HISS run on zinc-blende SiGe (F-43m, No. 216), silicon vacancy defect paired with a fluorine interstitial, an ordered alloy, net spin 1 μB at charge 0 and 2 μB at charge -1 (remark: the same atoms are lower as another defect; the spin is unsure; such values missed their lab check) finished: vertical emission energy for recombination of a conduction band electron with the defect in charge state 0 = 0.29 eV, vertical photoionisation energy for electron release from charge state -1 = 0.70 eV, vertical photoluminescence energy for hole capture at charge -1 = 0.65 eV, vertical valence-band-to-defect transition energy, initial charge 0 = 1.06 eV
r2SCAN+rVV10 run on a 6-atom Ru cluster on bare TiN(100), unreacted with the surface (remark: this method missed its lab check) finished: energy of the heaped or upright form less the flat-lying form = -0.36 eV
HSE06 on r2SCAN+rVV10 geometries run on monoclinic (P21/c) ZrO2 with Lu on 12.5% of the cation sites and Nb on 12.5% of the cation sites, stress-free, one quasi-random Zr24Lu4Nb4O64 cell (remark: not checked against measurements) finished: calculated band gap (counting any defect levels) = 4.4 eV
DFT (PBEsol) run on w-GaN with Zn at 6.25% of the metal sites and charge-balancing vacancies at 2.08% of the N sites, stress-free, one quasi-random Ga45Zn3N47 cell (remark: not checked against measurements) finished: clamped static relative permittivity perpendicular to the c axis = 10.47, static dielectric constant along c at fixed strain = 11.39
r2SCAN+rVV10 run on aminated monoclinic HfO2(001), with 3.8 bridging NH2 and 3.8 bridging OH per nm², after replacing 0.9 NH2 per nm² by Br, 1.05 nm² cell (remark: a rebuilt layer, which a real surface needn't reach; the starting surface has a lower form) finished: average Bader charge on added Br atoms coordinated to 1 Hf = -0.72 e, mean bonded Br-Hf interatomic distance, added Br attached to 1 Hf = 2.735 Å
RPBE//rev-vdW-DF2 run on BHCl2 adsorbed on Ru(0001) (remark: the same calculation in rev-vdW-DF2 missed its lab check) finished: E_ads (negative if bound) = -1.05 eV, formation energy taking HCl(g), BH3(g) and H2(g) as reference states = -2.66 eV
LAK on r2SCAN geometries run on heavily doped InGaZnO4 (R3m) in which 1.4×10²¹ tungsten atoms per cm³ replace 11.1% of the indium atoms, crystal with Ga and Zn in separate layers, periodic array of neutral dopants, at the undoped r2SCAN lattice, site symmetry m, no spin-orbit coupling (remark: the same calculation in HSE06 missed its lab check; the mass is rough, as the band is strongly mixed; dopant states pin the Fermi level, so the carrier count is an estimate) finished: optical effective mass of electrons m*_opt = 0.401 m_0, bare plasma frequency ωp = 1.28 eV
r2SCAN+rVV10 run on C-doped monoclinic ZrO2 (P21/c) with 12.5% of cation sites substituted, stress-free, one quasi-random Zr28C4O64 cell finished: mean Bader net atomic charge on carbon = 2.39 e, mean Bader net atomic charge on zirconium = 2.67 e, mean Bader net atomic charge on oxygen = -1.32 e